First-principles data

## reaction Al(acac)(CH3)* → Al(acac)* + CH3* on Al/Cu-terminated θ-CuAl2(101), acac: acetylacetonate
harmonic transition-state theory on RPBE//rev-vdW-DF2 results
log₁₀ of the forward rate constant k_f (s⁻¹) at 200 °C: 4.0
log₁₀ of the forward rate constant k_f (s⁻¹) at 300 °C: 5.6
log₁₀ of the forward rate constant k_f (s⁻¹) at 400 °C: 6.7
base-10 logarithm of the per-site reverse rate constant in s⁻¹ at 300 °C and unit coverages: 9.4

## Ru(C2H5)Cl(CO)3* → RuCl(CO)3* + C2H5* on Al/Ru-terminated RuAl(110)
harmonic transition-state theory on r²SCAN+rVV10//rev-vdW-DF2 results
remark: the same calculation in rev-vdW-DF2 missed its lab check on barriers; a ligand is bound by another atom than usual; the slab's lower magnetic state isn't used
log₁₀ of the forward rate constant k_f (s⁻¹) at 200 °C: -4.9
log₁₀ of the forward rate constant k_f (s⁻¹) at 300 °C: -1.8
log₁₀ of the forward rate constant k_f (s⁻¹) at 400 °C: 0.5

## NiCl2* dissociation to NiCl* and Cl* on the Al/Ni-terminated NiAl(110) surface at a preadsorbed CH3CH(CH2)CH3 coverage of 3.2 nm⁻², 0.94 nm² cell
harmonic transition-state theory on rev-vdW-DF2 results
remark: this method missed its lab check on clean surfaces' barriers; it may split as it lands
log₁₀ of the forward rate constant k_f (s⁻¹) at 200 °C: 9.0
log₁₀ of the forward rate constant k_f (s⁻¹) at 300 °C: 9.8
log₁₀ of the forward rate constant k_f (s⁻¹) at 400 °C: 10.3

## elementary step Rh(cyclo[CCHCHCHCH])(ads) → Rh(ads) + cyclo[CCHCHCHCH](ads) on the Rh(100) surface
harmonic transition-state theory on optB88-vdW//rev-vdW-DF2 results
remark: the same calculation in rev-vdW-DF2 missed its lab check on barriers; an adsorbate's ring lies on the surface, and has nearly left its metal; the saddle has no imaginary mode on a rigid slab
log₁₀ of the forward rate constant k_f (s⁻¹) at 200 °C: 7.4
log₁₀ of the forward rate constant k_f (s⁻¹) at 300 °C: 8.3
log₁₀ of the forward rate constant k_f (s⁻¹) at 400 °C: 9.0

## the reaction IrCp(CO)2* → Ir(cyclo[CCHCHCHCH])(CO)2* + H* on Ir(111) precovered with 3.7 NH per nm², 1.61 nm² cell
harmonic transition-state theory on rev-vdW-DF2 results
remark: this method missed its lab check on clean surfaces' barriers; an adsorbate's ring lies on the surface, and has nearly left its metal; the layer has a lower arrangement that the search missed; the layer rearranges into a higher form than its reference, and a lower one may exist; the search may have missed a lower arrangement of the layer; may be too fast, as any rise to the separated fragments isn't counted
log₁₀ of the forward rate constant k_f (s⁻¹) at 200 °C: 5.2
log₁₀ of the forward rate constant k_f (s⁻¹) at 300 °C: 6.6
log₁₀ of the forward rate constant k_f (s⁻¹) at 400 °C: 7.6

## surface decomposition of MoO2(acac)2* to MoO(acac)2* + O* on Mo(110) bearing 14.3 Zn adatoms per nm², 1.75 nm² cell, acac: acetylacetonate
harmonic transition-state theory on optB88-vdW//rev-vdW-DF2 results
remark: the same calculation in rev-vdW-DF2 missed its lab check on clean surfaces' barriers; may be too fast, as any rise to the separated fragments isn't counted
log₁₀ of the forward rate constant k_f (s⁻¹) at 200 °C: -1.4
log₁₀ of the forward rate constant k_f (s⁻¹) at 300 °C: 0.9
log₁₀ of the forward rate constant k_f (s⁻¹) at 400 °C: 2.6
log10 of the reactive sticking coefficient at 300 °C: -1.3

## reaction Si2Cl6* → SiCl2SiCl3* + Cl* on Si-terminated C54-TiSi2(111) precovered with 3.3 (Cp) per nm², 1.82 nm² cell
harmonic transition-state theory on r²SCAN+rVV10//rev-vdW-DF2 results
remark: the same calculation in rev-vdW-DF2 missed its lab check on clean surfaces' barriers; the barrier may be too high, as the path starts above the reactants' lowest state; the barrier may be too low, as DFT didn't follow the whole path; may be too fast, as any rise to the separated fragments isn't counted
log₁₀ of the forward rate constant k_f (s⁻¹) at 200 °C: -4.8
log₁₀ of the forward rate constant k_f (s⁻¹) at 300 °C: -1.6
log₁₀ of the forward rate constant k_f (s⁻¹) at 400 °C: 0.6
log10(s_r) at 300 °C, with s_r the reactive sticking coefficient without blocking by the layer: -14.0

## the reaction CH3OH* → CH3* + OH* on Ru(0001) precovered with 1.3 dmpd per nm², 1.59 nm² cell, dmpd: 2,4-dimethylpentadienyl
harmonic transition-state theory on RPBE//rev-vdW-DF2 results
remark: a structure isn't fully relaxed
log₁₀ of the forward rate constant k_f (s⁻¹) at 200 °C: 0.2
log₁₀ of the forward rate constant k_f (s⁻¹) at 300 °C: 2.8
log₁₀ of the forward rate constant k_f (s⁻¹) at 400 °C: 4.6
base-10 logarithm of the per-site reverse rate constant in s⁻¹ at 300 °C and unit coverages: -2.0
log10(s_r) at 300 °C, with s_r the reactive sticking coefficient without blocking by the layer: -14.3

## the reaction SiH3SiH* → SiH3* + SiH* on Ni/Si-terminated NiSi(010) (axes b < a < c)
harmonic transition-state theory on r²SCAN+rVV10//rev-vdW-DF2 results
remark: the same calculation in rev-vdW-DF2 missed its lab check on barriers; the saddle has no imaginary mode on a rigid slab; the saddle is mainly another motion than the bond's breaking
log₁₀ of the forward rate constant k_f (s⁻¹) at 200 °C: 7.1
log₁₀ of the forward rate constant k_f (s⁻¹) at 300 °C: 8.1
log₁₀ of the forward rate constant k_f (s⁻¹) at 400 °C: 8.9

## the reaction Hf(NH2)F3* + H* → Hf(NH2)F2* + HF* on Hf/N-terminated HfN(100)
harmonic transition-state theory on r²SCAN+rVV10//rev-vdW-DF2 results
remark: the same calculation in rev-vdW-DF2 missed its lab check on barriers; a lower path, on which other bonds change too, may exist; freeing the products takes more than this barrier; a much lower path may exist; the saddle is mainly another motion than the bond's breaking; a reactant or product has no intact minimum
lg(k_f/s⁻¹) at 200 °C, site-normalised, unit coverages: -23.2
lg(k_f/s⁻¹) at 300 °C, site-normalised, unit coverages: -16.6
lg(k_f/s⁻¹) at 400 °C, site-normalised, unit coverages: -12.1